Simulation summary

Formula & Space group & System & Method & Remark & Result \\
\hline
Sc6CoNiIn4 & I4/mmm & - & mBEEF & - & magnetic moment 0.04 μB/atom \\
Y$_{3}$FeAg & - & (010)-oriented slab, approximately 8 Å thick, indexed in the ordered unit cell, with Zn on the outermost Ag sites & r²SCAN & - & work function 2.90 eV \\
Zr$_{3}$Sc$_{5}$Fe$_{2}$Co$_{6}$ & C2, #5 & - & GGA-PBEsol & doubtful: it relaxed to a cell whose proportions differ from the given one's by over 8% & density of states within about 0.4 eV of the Fermi level 0.627 states/eV per atom; spin polarisation near the Fermi level 11.83 %; largest spin moment on one atom 0.402 μB; energy of mixing from Sc4FeCo3 and Zr4FeCo3 in the I4/mmm structure -31.52 meV/atom \\
ordered PbS$_{0.5}$Te$_{0.5}$ & - & freestanding sheet & r²SCAN & - & hole mass (harmonic mean over directions) 0.433 m_e \\
Zr$_{2}$PdNi$_{3}$Al$_{2}$ & P3m1, #156 & neutral Ni-on-Al antisite defect (next to 6 Ni), cell size N$_{atoms}$ = 32 & r²SCAN & - & mean outward shift of the defect site's first shell of neighbours -0.006 Å; largest shift of a host atom 0.088 Å \\
YNi$_{4}$ZnSn$_{2}$ & R$\bar{3}$m, #166 & - & LDA & - & density of states within about 0.2 eV of the Fermi level 0.585 states/eV per atom \\
Ti3MoNi2 & P4/mmm & (110) surface, 4.4 Å film & r²SCAN+rVV10 & doubtful & density of states within about 0.2 eV of the Fermi level 1.070 states/eV per atom \\
Zr$_{3}$PtNi$_{2}$Zn$_{3}$(10$\bar{1}$0) & P$\bar{6}$2m, #189 & 18.0 Å thick film & GGA-PBEsol & - & surface energy 2.25 J/m2 \\
Mn$_{15}$VB$_{16}$ & P1, #1 & - & r²SCAN+rVV10 & - & density of states within about 0.4 eV of the Fermi level 0.379 states/eV per atom; spin polarisation near the Fermi level 10.61 %; largest spin moment on one atom 2.371 μB \\
Ni$_{6}$InSn & P$\bar{6}$m2, #187 & - & r²SCAN & - & density of states within about 0.4 eV of the Fermi level 1.059 states/eV per atom \\
Ti$_{4}$Ru & R$\bar{3}$m, #166 & - & r²SCAN & - & formation energy -0.36 eV/atom \\
ordered Cd$_{0.5}$Zn$_{0.5}$Se$_{0.5}$Te$_{0.5}$ & Pmn2$_{1}$, #31 & - & r²SCAN & - & lattice constant a 4.291 Å; lattice constant b 8.772 Å; lattice constant c 6.036 Å \\
Ga$_{3}$BP$_{4}$ & Amm2, #38 & - & HSE06 & - & calculated widest gap near the Fermi level 1.560 eV; calculated gap between filled and empty levels 1.560 eV \\
CaPdNi$_{2}$ & R$\bar{3}$m, #166 & neutral Ni vacancy, pure-element reservoirs, 36-atom supercell & GGA-PBEsol & - & formation energy 1.22 eV \\
trigonal gadolinium trihydride & - & neutral interstitial Li, cell size N$_{atoms}$ = 24 & GGA-PBEsol & - & largest shift of a host atom 0.573 Å \\
(10$\bar{1}$0) Ce1 In1 Pd2 surface & P6$_3$/mmc & 4.0 Å film & GGA-PBEsol & - & magnetic moment 0.27 μB/atom \\
IrSn$_{2}$ & Fm$\bar{3}$m, #225 & - & MN15-L & - & density of states within about 0.4 eV of the Fermi level 0.389 states/eV per atom \\
NiAs-type IrSn & P6$_{3}$/mmc, #194 & - & GGA-PBEsol & - & density of states within about 0.4 eV of the Fermi level 0.442 states/eV per atom \\
wurtzite aluminum nitride & P6$_{3}$mc, #186 & Cr on the Al site, 1 out of 36 & r²SCAN & - & net spin moment of the cell 3 μB; largest spin moment on one atom 2.473 μB \\
Sc$_{4}$InSnC$_{2}$ & P$\bar{6}$m2, #187 & Ta on the Sc site (site 1 of 2), 1 out of 16 & HSE06 & - & density of states within about 0.4 eV of the Fermi level 0.284 states/eV per atom \\
β-lead dioxide & - & Nb on the Pb site, 1 out of 8 & LDA & - & substitution energy -7.17 eV \\
HgB$_{2}$C$_{8}$N$_{8}$ & P$\bar{3}$m1, #164 & freestanding sheet, 1L & rVV10 & - & ionization potential 9.64 eV \\
Ti$_{3}$Ag(100) & P4/nmm, #129 & 7.2 Å thick film & EAM (force field) & doubtful: the cells may differ in a second way, such as a distortion that only some of them made, so their differences needn't come from the stated change & surface energy 1.40 J/m2 \\
VPt$_{5}$Ni$_{6}$ & Immm, #71 & neutral Pt vacancy (site 3 of 3), pure-element reservoirs, 36-atom supercell & GGA-PBEsol & - & formation energy 2.22 eV \\